Computed values

r2SCAN+rVV10 gives a neutral missing radium atom in BiAgRaTe3 (Cmcm, #63) a change in total supercell magnetisation on introducing a vacancy of 0.00 μB.
r2SCAN+rVV10 gives a neutral missing antimony atom in Bi3SbS6 (R-3m, #166) a change in total supercell magnetisation on introducing a vacancy of 0.00 μB.
r²SCAN gives a neutral missing oxygen atom in Cd2TeO5 (C2/c, #15) a change in total supercell magnetisation on introducing a vacancy of 0.00 μB.
r²SCAN gives a neutral O vacancy in KSr15Ir8Ta8O48 (P1) a change in total supercell magnetisation on introducing a vacancy of 0.87 μB.
r²SCAN predicts that a neutral N vacancy in Li5Mo7N12 (C2/m) has a change in total supercell magnetisation on introducing a vacancy of -0.10 μB.
r2SCAN+rVV10 gives a neutral Te vacancy in Mg9Zn2As4Te5 (I-4m2) a change in total supercell magnetisation on introducing a vacancy of 0.00 μB.
r2SCAN+rVV10 gives a neutral I vacancy in CaCoSc2SbI4 (R3m) a change in total supercell magnetisation on introducing a vacancy of 1 μB.
r2SCAN+rVV10 gives a neutral missing selenium atom in CdLi3AsSe (R-3m, #166) a change in total supercell magnetisation on introducing a vacancy of 0.00 μB.
r²SCAN predicts that a neutral missing platinum atom in PtZr6Sb2 (P-62m, #189) has a change in total supercell magnetisation on introducing a vacancy of 0.00 μB.
r2SCAN+rVV10 gives a neutral missing tellurium atom in AgLuBaTe3 (Cmcm, #63) a change in total supercell magnetisation on introducing a vacancy of 0.00 μB.
r²SCAN predicts that a neutral missing lithium atom in In5Rh6Li (C2/m, #12) has a change in total supercell magnetisation on introducing a vacancy of 0.00 μB.
r²SCAN gives a neutral missing copper atom in melanothallite (Cu2OCl2) a change in total supercell magnetisation on introducing a vacancy of 1 μB.
r²SCAN gives a neutral missing niobium atom in NbFeYCaO6 (P21, #4) a change in total supercell magnetisation on introducing a vacancy of 0.20 μB.
r2SCAN+U predicts that a neutral missing oxygen atom in rhodonite (manganese metasilicate) (P-1, #2) has a change in total supercell magnetisation on introducing a vacancy of 0.00 μB.
r²SCAN predicts that a neutral missing copper atom in Cu2SrO2 (Immm, #71) has a change in total supercell magnetisation on introducing a vacancy of 0.87 μB.
HSE gives a neutral missing oxygen atom in BeTiAs2O8 (I-4, #82) a change in total supercell magnetisation on introducing a vacancy of 0.00 μB.
r2SCAN+U predicts that a neutral O vacancy in FeAl7(BAs4O16)(AsO4)5 (C2) has a change in total supercell magnetisation on introducing a vacancy of 0.00 μB.
r²SCAN predicts that a neutral missing nitrogen atom in Ti17NiN18 (P4/mmm, #123) has a change in total supercell magnetisation on introducing a vacancy of 0.00 μB.
r2SCAN+rVV10 predicts that a neutral Al vacancy in Al2SnTe (I-42d) has a change in total supercell magnetisation on introducing a vacancy of 0.00 μB.
r²SCAN predicts that a neutral missing manganese atom in Al2NiMn (I4/mmm, #139) has a change in total supercell magnetisation on introducing a vacancy of 4.02 μB.
r²SCAN gives a neutral missing oxygen atom in TaZrRa2O6 (Fm-3m, #225) a change in total supercell magnetisation on introducing a vacancy of 0.00 μB.
r²SCAN predicts that a neutral Fe vacancy in FePd2 (I4/mmm) has a change in total supercell magnetisation on introducing a vacancy of -2.84 μB.
r²SCAN gives a neutral C vacancy in TiVInC (P63mc) a change in total supercell magnetisation on introducing a vacancy of 2.25 μB.
r2SCAN+rVV10 gives a neutral missing lead atom in SnPb7Te8 (Fm-3m, #225) a change in total supercell magnetisation on introducing a vacancy of 0.00 μB.
r²SCAN gives a neutral missing manganese atom in tau-manganese aluminum a change in total supercell magnetisation on introducing a vacancy of 3.35 μB.
r²SCAN gives a neutral Ti vacancy in Zr3Ti6SbO20 (P1) a change in total supercell magnetisation on introducing a vacancy of 0.00 μB.
r²SCAN predicts that a neutral missing oxygen atom in Ta8Ir8Sr15NaO48 (P1, #1) has a change in total supercell magnetisation on introducing a vacancy of 0.86 μB.
r²SCAN predicts that a neutral missing nitrogen atom in TiSiN2 (Pmma, #51) has a change in total supercell magnetisation on introducing a vacancy of 0.66 μB.
r²SCAN predicts that a neutral missing iron atom in Ga4Co3Fe (Im-3m, #229) has a change in total supercell magnetisation on introducing a vacancy of -0.87 μB.
r²SCAN gives a neutral missing iron atom in GaCo3FeTi2Ge (R3m, #160) a change in total supercell magnetisation on introducing a vacancy of 1.3 μB.
r²SCAN gives a neutral missing oxygen atom in Si5As6O25 (P1, #1) a change in total supercell magnetisation on introducing a vacancy of 0.00 μB.
r2SCAN+D4 predicts that a neutral Se vacancy in GeSe (Ama2) has a change in total supercell magnetisation on introducing a vacancy of 0.00 μB.